ScBiS3 in P21/m, (100) surface, 18.3 Å film by hybrid DFT (HSE06) => computed smallest direct gap 1.652 eV
monoclinic Cs₂CaZn₂Se₃S in Cm by PET-OMAD-S+D3(BJ) (machine-learned potential) => transverse speed of sound in a polycrystal 2.070 km/s, elastic Debye temperature 230.2 K